With r²SCAN, we obtain for orthorhombic Sc-Ru-Ga compound ScRu6Ga5 (Cmmm, no. 65) a magnetic polarization J of 0.11 T and a DOS spin polarization at EF of -26 %.
With r2SCAN+U, we obtain for TlNpBr5 (C2/c) a magnetic polarization J of 0.13 T.
With r²SCAN, we obtain for monoclinic actinium silver fluoride AcAg2F6 (C2/m, no. 12) a magnetic polarization J of 0.083 T and a DOS spin polarization at EF of -100 %.
With r²SCAN, we obtain for tetragonal manganese aluminum silicide MnAlSi (P4/nmm, no. 129) a magnetic polarization J of 0.60 T and a DOS spin polarization at EF of 25 %.
Calculations on K2CuCl4·2H2O (P42/mnm) with r²SCAN yield a magnetic polarization J of 0.054 T.
Calculations on monoclinic thallium gallium plutonium bromide Tl2GaPuBr6 (P21/c, no. 14) with r2SCAN+U yield a magnetic polarization J of 0.16 T.
Calculations on orthorhombic Zr-Rh-In compound Zr11Rh4In9 (Cmmm, no. 65) with r²SCAN yield a magnetic polarization J of 0.023 T and a DOS spin polarization at EF of 10 %.
Calculations on monoclinic lithium americium bromide LiAm2Br6 (C2/m, no. 12) with r2SCAN+rVV10 yield a magnetic polarization J of 0.53 T and a DOS spin polarization at EF of 100 %.
Calculations on orthorhombic Hf-Mn-Fe compound HfMnFe (Imma, no. 74) with r²SCAN yield a magnetic polarization J of 0.89 T and a DOS spin polarization at EF of 33 %.
With r²SCAN, we obtain for Lu7Ni2Te2 (Imm2) a magnetic polarization J of 0.021 T and a DOS spin polarization at EF of 6 %.
With r2SCAN+rVV10, we obtain for triclinic C24H32FeN2O10 (P-1, no. 2) a magnetic polarization J of 0.077 T.
With r²SCAN, we obtain for hexagonal molybdenum sulfide Mo15S19 (P63/m, no. 176) a magnetic polarization J of 0.014 T and a DOS spin polarization at EF of -17 %.
With r²SCAN, we obtain for tetragonal La-Y-Mg compound LaY3Mg2 (P4/mmm, no. 123) a magnetic polarization J of 0.032 T and a DOS spin polarization at EF of -17 %.
With r2SCAN+U, we obtain for rhombohedral cobalt iron tin oxide Co2FeSnO6 (R3, no. 146) a magnetic polarization J of 0.23 T.
With r²SCAN, we obtain for tetragonal Zr-Al compound Zr5Al3 (I4/mcm, no. 140) a magnetic polarization J of 0.18 T and a DOS spin polarization at EF of -31 %.
Calculations on triclinic Fe-Ni-Pd compound Fe4Ni7Pd (P-1, no. 2) with r²SCAN yield a magnetic polarization J of 1.47 T and a DOS spin polarization at EF of -63 %.